First-principles data

* ordered PCl1.5I1.5 (P31m): rev-vdW-DF2 net magnetic moment μ 0.0 μB per atom
* CaGeSiO5 (C2/c): DFT-HSE06 net magnetic moment μ 0.0 μB per atom
* Sn3Se2S4 (P-3m1): DFT-r2SCAN net magnetic moment μ 0.0 μB per atom
* Ta2Mo2O11 (R-3m): r2SCAN+rVV10 net magnetic moment μ 0.0 μB per atom
* LiScRhSn (F-43m): DFT-PBE net magnetic moment μ 0.0 μB per atom
* LiZrCl3 (P-6): r2SCAN+D4 net magnetic moment μ 0.0 μB per atom
* Ra2AuTl (Pmma): DFT-r2SCAN net magnetic moment μ 0.0 μB per atom
* PdSeS (Cc): DFT-r2SCAN net magnetic moment μ 0.0 μB per atom
* NaTe3 (Cmcm): r2SCAN+rVV10 net magnetic moment μ 0.0 μB per atom
* Si2As2O7 (P321): r2SCAN+rVV10 net magnetic moment μ 0.0 μB per atom
* CsBr2F (P4/mmm): optB86b-vdW net magnetic moment μ 0.0 μB per atom
* SrBi2O2F4 (I4/mmm): DFT-PBEsol net magnetic moment μ 0.0 μB per atom
* InTeCl (Pmmn): DFT-PBE net magnetic moment μ 0.0 μB per atom
* NiHfSe2 (P3m1): DFT-r2SCAN net magnetic moment μ 0.0 μB per atom
* BaBi2O4 (Cmme): DFT-r2SCAN net magnetic moment μ 0.0 μB per atom
* MoRe2Tc3 (P-62m): DFT-r2SCAN net magnetic moment μ 0.0 μB per atom
* Li3AuN4 (P4/mmm): DFT-PBE net magnetic moment μ 0.0 μB per atom
* CsLuO2 (I-42d): DFT-r2SCAN net magnetic moment μ 0.0 μB per atom
* Mg3TeO6 (R-3): DFT-r2SCAN net magnetic moment μ 0.0 μB per atom
* BaIn4Pb4 (I4/mmm): DFT-r2SCAN net magnetic moment μ 0.0 μB per atom
* Sc2WO6 (Pbcn): DFT-r2SCAN net magnetic moment μ 0.0 μB per atom
* Mg6HfO8 (Fm-3m): DFT-r2SCAN net magnetic moment μ 0.0 μB per atom
* OsSbP (P21/c): r2SCAN+rVV10 net magnetic moment μ 0.0 μB per atom
* KNaSeS2 (Cmc21): r2SCAN+rVV10 net magnetic moment μ 0.0 μB per atom